Simulation summary

Crystal & System & Functional & Remark & Result \\
\hline
clean Ta(110) & C atom (in C3H7O; bonded to H, O and 2 C) of reacted iPrOH (split into C3H7O (on Ta) and H (on Ta)), surface concentration Γ = 0.81 nm⁻² & PBEsol ΔSCF on r2SCAN+rVV10 geometries & other products may be lower & core-level C 1s binding energy (from the Fermi level, calibrated to one measured line) 286.39 eV \\
bare (100) face of diamond, reconstructed 2×1 with symmetric dimers & surface C atom (bonded to 3 C, and to Si of the adsorbate; 0.1 Å above the adsorbate-free surface's top heavy atom) beside reacted SiH4 (split into SiH3 (on C) and H (on C)), surface concentration Γ = 0.99 nm⁻² & PBEsol ΔSCF on r2SCAN+rVV10 geometries & its lab check passed, but had no case like this; other products may be lower & core-level C 1s binding energy (from the vacuum level of the adsorbate-free surface, calibrated to one measured line) 290.29 eV; core-level C 1s binding-energy shift (relative to the substrate's own line) -0.78 eV \\
non-crystalline Al2O3 carrying 7.2 OH per nm² of surface & C atom (bonded to 3 H and C) of intact adsorbed BuPO3H2, surface concentration Γ = 0.45 nm⁻² & PBEsol ΔSCF on r2SCAN+rVV10 geometries & its lab check passed, but had no case like this; one small patch, and a learned potential made the glass; the surface is metastable, as it has a lower form & core-level C 1s binding energy (from the vacuum level of the adsorbate-free surface, calibrated to one measured line) 289.81 eV \\
clean Ru(0001) & C atom (bonded to O and Co; one of 2 alike) of intact adsorbed dicobalt hexacarbonyl tert-butylacetylene, surface concentration Γ = 0.63 nm⁻² & PBEsol ΔSCF on r2SCAN+rVV10 geometries & its lab check passed, but had no case like this; partly dissociated, with a bond stretched by over 18% & core-level C 1s binding energy (from the Fermi level, calibrated to one measured line) 285.90 eV \\